Σ51 (117)[1-10] symmetric tilt grain boundary in diamond-cubic C by r2SCAN (remark: not checked against measurements; a lower structure may exist) -> grain boundary energy 3.636 J/m², excess volume per area 0.28 Å
the (411) twin boundary in θ-CuAl2 by r2SCAN (remark: not checked against measurements; may include another fault beside the boundary) -> grain boundary energy 0.447 J/m², excess volume per area 0.09 Å
(21-31) twin in hcp Hf by RPBE (remark: the same calculation in r2SCAN missed its lab check; may depend on the cell's size; the boundary is a wide layer) -> grain boundary energy 0.838 J/m²
Σ25 [001](710) symmetrical tilt grain boundary in face-centered cubic aluminum by PBEsol (remark: the same calculation in r2SCAN missed its lab check) -> grain boundary energy 0.531 J/m²
CsCl-type NiAl with a Σ19 (532)[-111] symmetric tilt grain boundary by RPBE (remark: not checked against measurements; may depend on the cell's size) -> grain boundary energy 0.871 J/m²
the Σ3 (110) twist grain boundary in CsCl-type RuAl by r2SCAN (remark: not checked against measurements) -> grain boundary energy 0.697 J/m², excess volume per area 0.14 Å
Σ9 (114)[1-10] STGB in fcc Au by PBEsol (remark: the same calculation in r2SCAN missed its lab check; a lower structure may exist; may depend on the cell's size) -> grain boundary energy 0.370 J/m²
the Σ13 (431)[-111] symmetric tilt grain boundary in fcc Ag by PBEsol (remark: the same calculation in r2SCAN missed its lab check) -> grain boundary energy 0.638 J/m²
the Σ3 (111)[1-10] symmetric tilt grain boundary in fcc Cu by PBEsol (remark: the same calculation in r2SCAN missed its lab check; sensitive to the k-points) -> grain boundary energy 0.020 J/m²
the Σ13 (320)[001] symmetric tilt grain boundary in bcc W by r2SCAN (remark: this method missed its lab check) -> grain boundary energy 2.547 J/m², excess volume per area 0.25 Å
Σ = 33 (225) STGB (misorientation axis [1-10]) in bcc tantalum by RPBE (remark: the same calculation in r2SCAN missed its lab check; may depend on the cell's size) -> grain boundary energy 0.956 J/m²
the Σ15 (5-12)[11-2] symmetric tilt grain boundary in fcc Rh by RPBE (remark: the same calculation in r2SCAN missed its lab check) -> grain boundary energy 1.381 J/m²
(3 1 -7)/(-1 -5 7) asymmetric boundary (θ = 107°) in the C54 phase of TiSi2, with a the shortest axis and c the longest by RPBE (remark: not checked against measurements) -> grain boundary energy 1.25 J/m²
the Σ19 (331) twin boundary in B20 CoSi by r2SCAN (remark: not checked against measurements; r2SCAN probably overstates its magnetism; the boundary was relaxed in a higher electronic state) -> grain boundary energy 1.601 J/m², excess volume per area 0.33 Å
(-101) TB in monoclinic HfO2 by HSE06 (remark: not checked against measurements) -> grain boundary energy 0.735 J/m²
the asymmetric 25° grain boundary (-2 2 0 5)/(-1 1 0 1) in hcp Ru by RPBE (remark: not checked against measurements) -> grain boundary energy 1.36 J/m²